Computed values

According to r2SCAN molecular dynamics, one impact of a neutral 50 eV Ar atom on Si(100)-(2×1), with one Br on each dimer atom (incident along the normal, aimed at a point 0.1 Å from the highest atom, which is Br, on a line that passes 0.10 Å from Br 2.1 Å above the top and 0.70 Å from Si at the top, slab at 0 K) (remark: one trajectory, not a mean) has an E_kin of the remaining atoms at the final time step (607 fs) of 9.77 eV, a final potential energy gain after 607 fs of 16.38 eV and a time-integrated power lost through damping to the surrounding solid at the end of the 607 fs trajectory of 15.82 eV.